{"formula": "CuMg2", "sg": "Fddd", "case": "(010) top surface, current along [100], single crystal with fully diffuse surfaces, with a the shortest axis and c the longest", "xc": "r2SCAN + a Boltzmann size-effect model", "remark": "not checked against measurements; its bulk resistivity comes from a calculation that missed its lab check", "thin-film resistivity at 295 K and 5 nm thickness [μΩ·cm]": 13.0, "thin-film resistivity at 295 K and 10 nm thickness [μΩ·cm]": 9.49, "thin-film resistivity at 295 K and 20 nm thickness [μΩ·cm]": 7.47}
{"formula": "L10 ZnPd", "case": "(001) top surface, current along [100], single crystal with fully diffuse surfaces", "xc": "r2SCAN + a Boltzmann size-effect model", "remark": "not checked against measurements; its bulk resistivity comes from a calculation that missed its lab check", "thin-film resistivity at 295 K and 5 nm thickness [μΩ·cm]": 29.7, "thin-film resistivity at 295 K and 10 nm thickness [μΩ·cm]": 17.8, "thin-film resistivity at 295 K and 20 nm thickness [μΩ·cm]": 11.3}
{"formula": "Ti2SnC MAX phase", "sg": "P63/mmc", "case": "averaged over orientations, single crystal with fully diffuse surfaces", "xc": "PBEsol + a Boltzmann size-effect model", "remark": "not checked against measurements; its bulk resistivity comes from a calculation that missed its lab check", "thin-film resistivity at 295 K and 5 nm thickness [μΩ·cm]": 30.9, "thin-film resistivity at 295 K and 10 nm thickness [μΩ·cm]": 23.1, "thin-film resistivity at 295 K and 20 nm thickness [μΩ·cm]": 19.0, "thin-film resistivity at 295 K and 50 nm thickness [μΩ·cm]": 16.5}
{"formula": "hexagonal NbB2", "case": "(11-20) top surface, current along [0001], single crystal with fully diffuse surfaces", "xc": "r2SCAN + a Boltzmann size-effect model", "remark": "not checked against measurements; its bulk resistivity comes from a calculation that missed its lab check", "thin-film resistivity at 295 K and 5 nm thickness [μΩ·cm]": 15.6, "thin-film resistivity at 295 K and 10 nm thickness [μΩ·cm]": 12.5, "thin-film resistivity at 295 K and 20 nm thickness [μΩ·cm]": 10.9}
{"formula": "L12 Rh3Hf", "case": "(001) top surface, current in that plane and perpendicular to [100], single crystal with fully diffuse surfaces", "xc": "r2SCAN + a Boltzmann size-effect model", "remark": "not checked against measurements; its bulk resistivity comes from a calculation that missed its lab check", "thin-film resistivity at 295 K and 5 nm thickness [μΩ·cm]": 17.7, "thin-film resistivity at 295 K and 10 nm thickness [μΩ·cm]": 14.5, "thin-film resistivity at 295 K and 20 nm thickness [μΩ·cm]": 12.8}
{"formula": "Ni2CaSi2", "sg": "I4/mmm", "case": "averaged over orientations, single crystal with fully diffuse surfaces", "xc": "RPBE + a Boltzmann size-effect model", "remark": "not checked against measurements; its bulk resistivity comes from a calculation that missed its lab check", "thin-film resistivity at 295 K and 5 nm thickness [μΩ·cm]": 23.3, "thin-film resistivity at 295 K and 10 nm thickness [μΩ·cm]": 18.5, "thin-film resistivity at 295 K and 20 nm thickness [μΩ·cm]": 16.1, "thin-film resistivity at 295 K and 50 nm thickness [μΩ·cm]": 14.6}
{"formula": "Ni3SrGe2", "sg": "P63/mmc", "case": "(10-11) top surface, current in that plane and perpendicular to [-12-10], single crystal with fully diffuse surfaces", "xc": "r2SCAN + a Boltzmann size-effect model", "remark": "not checked against measurements; its bulk resistivity comes from a calculation that missed its lab check", "thin-film resistivity at 295 K and 5 nm thickness [μΩ·cm]": 383, "thin-film resistivity at 295 K and 10 nm thickness [μΩ·cm]": 282, "thin-film resistivity at 295 K and 20 nm thickness [μΩ·cm]": 228}
{"formula": "Ag3Pt", "sg": "Pm-3m", "case": "(001) top surface, current along [100], single crystal with fully diffuse surfaces", "xc": "r2SCAN + a Boltzmann size-effect model", "remark": "not checked against measurements; its bulk resistivity comes from a calculation that missed its lab check", "thin-film resistivity at 295 K and 5 nm thickness [μΩ·cm]": 11.0, "thin-film resistivity at 295 K and 10 nm thickness [μΩ·cm]": 7.11, "thin-film resistivity at 295 K and 20 nm thickness [μΩ·cm]": 4.96}
{"formula": "tetragonal Pt2Si", "case": "(110) top surface, current in that plane and perpendicular to [1-11], single crystal with fully diffuse surfaces", "xc": "r2SCAN + a Boltzmann size-effect model", "remark": "not checked against measurements; its bulk resistivity comes from a calculation that missed its lab check", "thin-film resistivity at 295 K and 5 nm thickness [μΩ·cm]": 19.7, "thin-film resistivity at 295 K and 10 nm thickness [μΩ·cm]": 12.3, "thin-film resistivity at 295 K and 20 nm thickness [μΩ·cm]": 8.21}
{"formula": "D022 VNi3", "sg": "I4/mmm", "case": "(100) top surface, current along [010], single crystal with fully diffuse surfaces", "xc": "r2SCAN + a Boltzmann size-effect model", "remark": "not checked against measurements; its bulk resistivity comes from a calculation that missed its lab check", "thin-film resistivity at 295 K and 5 nm thickness [μΩ·cm]": 22.3, "thin-film resistivity at 295 K and 10 nm thickness [μΩ·cm]": 18.4, "thin-film resistivity at 295 K and 20 nm thickness [μΩ·cm]": 16.1}
{"formula": "rock-salt ZrN", "sg": "Fm-3m", "case": "averaged over orientations, single crystal with fully diffuse surfaces", "xc": "PBEsol + a Boltzmann size-effect model", "remark": "not checked against measurements; its bulk resistivity comes from a calculation that missed its lab check", "thin-film resistivity at 295 K and 5 nm thickness [μΩ·cm]": 17.2, "thin-film resistivity at 295 K and 10 nm thickness [μΩ·cm]": 13.9, "thin-film resistivity at 295 K and 20 nm thickness [μΩ·cm]": 12.3, "thin-film resistivity at 295 K and 50 nm thickness [μΩ·cm]": 11.4}
{"formula": "ThCr2Si2-type Ir2YSi2", "case": "(110) top surface, current in that plane and perpendicular to [1-11], single crystal with fully diffuse surfaces", "xc": "r2SCAN + a Boltzmann size-effect model", "remark": "not checked against measurements; its bulk resistivity comes from a calculation that missed its lab check", "thin-film resistivity at 295 K and 5 nm thickness [μΩ·cm]": 33.9, "thin-film resistivity at 295 K and 10 nm thickness [μΩ·cm]": 28.0, "thin-film resistivity at 295 K and 20 nm thickness [μΩ·cm]": 24.7}
{"formula": "CuNi2Ti", "sg": "Pmmn", "case": "(010) top surface, current along [100], single crystal with fully diffuse surfaces, with the a axis shorter than b", "xc": "r2SCAN + a Boltzmann size-effect model", "remark": "not checked against measurements; its bulk resistivity comes from a calculation that missed its lab check", "thin-film resistivity at 295 K and 5 nm thickness [μΩ·cm]": 23.6, "thin-film resistivity at 295 K and 10 nm thickness [μΩ·cm]": 16.5, "thin-film resistivity at 295 K and 20 nm thickness [μΩ·cm]": 13.1}
{"formula": "C54 TiSi2", "case": "averaged over orientations, single crystal with fully diffuse surfaces, with a the shortest axis and c the longest", "xc": "RPBE + a Boltzmann size-effect model", "remark": "not checked against measurements; its bulk resistivity comes from a calculation that missed its lab check", "thin-film resistivity at 295 K and 5 nm thickness [μΩ·cm]": 24.5, "thin-film resistivity at 295 K and 10 nm thickness [μΩ·cm]": 18.5, "thin-film resistivity at 295 K and 20 nm thickness [μΩ·cm]": 15.3, "thin-film resistivity at 295 K and 50 nm thickness [μΩ·cm]": 13.3}
{"formula": "L12 Sn3La", "case": "averaged over orientations, single crystal with fully diffuse surfaces", "xc": "RPBE + a Boltzmann size-effect model", "remark": "not checked against measurements; its bulk resistivity comes from a calculation that missed its lab check; the lattice has imaginary phonons at 295 K in one or more functionals", "thin-film resistivity at 295 K and 5 nm thickness [μΩ·cm]": 34.0, "thin-film resistivity at 295 K and 10 nm thickness [μΩ·cm]": 28.9, "thin-film resistivity at 295 K and 20 nm thickness [μΩ·cm]": 26.3, "thin-film resistivity at 295 K and 50 nm thickness [μΩ·cm]": 24.9}
{"formula": "Os2Al3", "sg": "I4/mmm", "case": "(100) top surface, current in that plane and perpendicular to [010], single crystal with fully diffuse surfaces", "xc": "r2SCAN + a Boltzmann size-effect model", "remark": "not checked against measurements; its bulk resistivity comes from a calculation that missed its lab check", "thin-film resistivity at 295 K and 5 nm thickness [μΩ·cm]": 88.8, "thin-film resistivity at 295 K and 10 nm thickness [μΩ·cm]": 65.0, "thin-film resistivity at 295 K and 20 nm thickness [μΩ·cm]": 52.6}
{"formula": "delta′-LiAl3", "case": "(001) top surface, current in that plane and perpendicular to [100], single crystal with fully diffuse surfaces", "xc": "r2SCAN + a Boltzmann size-effect model", "remark": "not checked against measurements; its bulk resistivity comes from a calculation that missed its lab check", "thin-film resistivity at 295 K and 5 nm thickness [μΩ·cm]": 11.1, "thin-film resistivity at 295 K and 10 nm thickness [μΩ·cm]": 8.14, "thin-film resistivity at 295 K and 20 nm thickness [μΩ·cm]": 6.42}
{"formula": "Zr2Al", "sg": "I4/mcm", "case": "(111) top surface, current along [10-1], single crystal with fully diffuse surfaces", "xc": "r2SCAN + a Boltzmann size-effect model", "remark": "not checked against measurements; its bulk resistivity comes from a calculation that missed its lab check", "thin-film resistivity at 295 K and 5 nm thickness [μΩ·cm]": 60.3, "thin-film resistivity at 295 K and 10 nm thickness [μΩ·cm]": 51.8, "thin-film resistivity at 295 K and 20 nm thickness [μΩ·cm]": 47.9}
{"formula": "PdLi", "sg": "P-6m2", "case": "(10-11) top surface, current along [-12-10], single crystal with fully diffuse surfaces", "xc": "r2SCAN + a Boltzmann size-effect model", "remark": "not checked against measurements; its bulk resistivity comes from a calculation that missed its lab check", "thin-film resistivity at 295 K and 5 nm thickness [μΩ·cm]": 6.99, "thin-film resistivity at 295 K and 10 nm thickness [μΩ·cm]": 4.98, "thin-film resistivity at 295 K and 20 nm thickness [μΩ·cm]": 3.81}
{"formula": "WC-type TaN", "case": "averaged over orientations, single crystal with fully diffuse surfaces", "xc": "PBEsol + a Boltzmann size-effect model", "remark": "not checked against measurements; its bulk resistivity comes from a calculation that missed its lab check", "thin-film resistivity at 295 K and 5 nm thickness [μΩ·cm]": 176, "thin-film resistivity at 295 K and 10 nm thickness [μΩ·cm]": 112, "thin-film resistivity at 295 K and 20 nm thickness [μΩ·cm]": 74.5, "thin-film resistivity at 295 K and 50 nm thickness [μΩ·cm]": 48.2}
{"formula": "PbTi2C MAX phase", "case": "averaged over orientations, single crystal with fully diffuse surfaces", "xc": "r2SCAN + a Boltzmann size-effect model", "remark": "not checked against measurements; its bulk resistivity comes from a calculation that missed its lab check", "thin-film resistivity at 295 K and 5 nm thickness [μΩ·cm]": 48.4, "thin-film resistivity at 295 K and 10 nm thickness [μΩ·cm]": 38.5, "thin-film resistivity at 295 K and 20 nm thickness [μΩ·cm]": 33.4, "thin-film resistivity at 295 K and 50 nm thickness [μΩ·cm]": 30.5}
{"formula": "Heusler AlZrCu2", "sg": "Fm-3m", "case": "(110) top surface, current in that plane and perpendicular to [1-10], single crystal with fully diffuse surfaces", "xc": "r2SCAN + a Boltzmann size-effect model", "remark": "not checked against measurements; its bulk resistivity comes from a calculation that missed its lab check", "thin-film resistivity at 295 K and 5 nm thickness [μΩ·cm]": 24.9, "thin-film resistivity at 295 K and 10 nm thickness [μΩ·cm]": 21.1, "thin-film resistivity at 295 K and 20 nm thickness [μΩ·cm]": 19.0}
{"formula": "SnCu3", "sg": "P63/mmc", "case": "(11-20) top surface, current along [0001], single crystal with fully diffuse surfaces", "xc": "r2SCAN + a Boltzmann size-effect model", "remark": "not checked against measurements; its bulk resistivity comes from a calculation that missed its lab check", "thin-film resistivity at 295 K and 5 nm thickness [μΩ·cm]": 14.1, "thin-film resistivity at 295 K and 10 nm thickness [μΩ·cm]": 10.4, "thin-film resistivity at 295 K and 20 nm thickness [μΩ·cm]": 8.35}
{"formula": "AlWB MAB phase", "case": "(110) top surface, current along [001], single crystal with fully diffuse surfaces", "xc": "r2SCAN + a Boltzmann size-effect model", "remark": "not checked against measurements; its bulk resistivity comes from a calculation that missed its lab check", "thin-film resistivity at 295 K and 5 nm thickness [μΩ·cm]": 49.0, "thin-film resistivity at 295 K and 10 nm thickness [μΩ·cm]": 36.6, "thin-film resistivity at 295 K and 20 nm thickness [μΩ·cm]": 29.2}
{"formula": "A15 Mo3Ge", "case": "(110) top surface, current along [001], single crystal with fully diffuse surfaces", "xc": "r2SCAN + a Boltzmann size-effect model", "remark": "not checked against measurements; its bulk resistivity comes from a calculation that missed its lab check", "thin-film resistivity at 295 K and 5 nm thickness [μΩ·cm]": 24.4, "thin-film resistivity at 295 K and 10 nm thickness [μΩ·cm]": 19.7, "thin-film resistivity at 295 K and 20 nm thickness [μΩ·cm]": 17.3}
{"formula": "Ti2InC", "sg": "P63/mmc", "case": "(10-10) top surface, current in that plane and perpendicular to [-12-10], single crystal with fully diffuse surfaces", "xc": "r2SCAN + a Boltzmann size-effect model", "remark": "not checked against measurements; its bulk resistivity comes from a calculation that missed its lab check", "thin-film resistivity at 295 K and 5 nm thickness [μΩ·cm]": 93.3, "thin-film resistivity at 295 K and 10 nm thickness [μΩ·cm]": 72.3, "thin-film resistivity at 295 K and 20 nm thickness [μΩ·cm]": 59.0}
{"formula": "InCu4Mg", "sg": "F-43m", "case": "(110) top surface, current along [1-10], single crystal with fully diffuse surfaces", "xc": "r2SCAN + a Boltzmann size-effect model", "remark": "not checked against measurements; its bulk resistivity comes from a calculation that missed its lab check", "thin-film resistivity at 295 K and 5 nm thickness [μΩ·cm]": 18.0, "thin-film resistivity at 295 K and 10 nm thickness [μΩ·cm]": 13.4, "thin-film resistivity at 295 K and 20 nm thickness [μΩ·cm]": 11.0}
{"formula": "ScGe2", "sg": "Cmcm", "case": "averaged over orientations, single crystal with fully diffuse surfaces", "xc": "r2SCAN + a Boltzmann size-effect model", "remark": "not checked against measurements; its bulk resistivity comes from a calculation that missed its lab check", "thin-film resistivity at 295 K and 5 nm thickness [μΩ·cm]": 35.3, "thin-film resistivity at 295 K and 10 nm thickness [μΩ·cm]": 28.2, "thin-film resistivity at 295 K and 20 nm thickness [μΩ·cm]": 24.6, "thin-film resistivity at 295 K and 50 nm thickness [μΩ·cm]": 22.5}
{"formula": "fluorite-type Ga2Pt", "case": "averaged over orientations, single crystal with fully diffuse surfaces", "xc": "r2SCAN with spin–orbit coupling + a Boltzmann size-effect model", "remark": "not checked against measurements; its bulk resistivity comes from a calculation that missed its lab check; the phonons aren't converged", "thin-film resistivity at 295 K and 5 nm thickness [μΩ·cm]": 19.7, "thin-film resistivity at 295 K and 10 nm thickness [μΩ·cm]": 15.6, "thin-film resistivity at 295 K and 20 nm thickness [μΩ·cm]": 13.5, "thin-film resistivity at 295 K and 50 nm thickness [μΩ·cm]": 12.3}
{"formula": "RuLu", "sg": "Pm-3m", "case": "(001) top surface, current in that plane and perpendicular to [100], single crystal with fully diffuse surfaces", "xc": "r2SCAN + a Boltzmann size-effect model", "remark": "not checked against measurements; its bulk resistivity comes from a calculation that missed its lab check", "thin-film resistivity at 295 K and 5 nm thickness [μΩ·cm]": 11.4, "thin-film resistivity at 295 K and 10 nm thickness [μΩ·cm]": 9.24, "thin-film resistivity at 295 K and 20 nm thickness [μΩ·cm]": 8.08}
{"formula": "MgCuSn", "sg": "F-43m", "case": "averaged over orientations, single crystal with fully diffuse surfaces", "xc": "r2SCAN + a Boltzmann size-effect model", "remark": "not checked against measurements; its bulk resistivity comes from a calculation that missed its lab check", "thin-film resistivity at 295 K and 5 nm thickness [μΩ·cm]": 15.3, "thin-film resistivity at 295 K and 10 nm thickness [μΩ·cm]": 10.8, "thin-film resistivity at 295 K and 20 nm thickness [μΩ·cm]": 8.32, "thin-film resistivity at 295 K and 50 nm thickness [μΩ·cm]": 6.73}
{"formula": "Pd2LuSi2", "sg": "I4/mmm", "case": "averaged over orientations, single crystal with fully diffuse surfaces", "xc": "PBEsol + a Boltzmann size-effect model", "remark": "not checked against measurements; its bulk resistivity comes from a calculation that missed its lab check", "thin-film resistivity at 295 K and 5 nm thickness [μΩ·cm]": 30.8, "thin-film resistivity at 295 K and 10 nm thickness [μΩ·cm]": 24.7, "thin-film resistivity at 295 K and 20 nm thickness [μΩ·cm]": 21.4, "thin-film resistivity at 295 K and 50 nm thickness [μΩ·cm]": 19.5}